{"compound": "Zn3CoMn3O7", "space_group": "P63", "method": "DFT (r2SCAN)", "enthalpy of formation [eV per atom]": -1.66}
{"compound": "orthorhombic CuMg₄O₅", "space_group": "Pnnm", "method": "hybrid DFT (HSE06)", "enthalpy of formation [eV per atom]": -2.35}
{"compound": "CoNi8", "space_group": "I4/mmm", "method": "DFT (r2SCAN)", "enthalpy of formation [eV per atom]": -0.01}
{"compound": "monoclinic RbNaSnGeO₅", "space_group": "P2₁/c", "method": "r²SCANh", "enthalpy of formation [eV per atom]": -1.78}
{"compound": "tetragonal MnRh₂ZnSb", "space_group": "I4/mmm", "method": "DFT (r2SCAN)", "enthalpy of formation [eV per atom]": -0.47}
{"compound": "tetragonal ThRuC₂", "space_group": "P4₁", "method": "DFT (r2SCAN)", "enthalpy of formation [eV per atom]": -0.31}
{"compound": "Cu4Zn", "space_group": "Immm", "system": "no spin", "method": "DFT (r2SCAN)", "enthalpy of formation [eV per atom]": -0.05}
{"compound": "hexagonal Co₂HfSi", "space_group": "P6₃/mmc", "method": "DFT (r2SCAN)", "enthalpy of formation [eV per atom]": -0.60}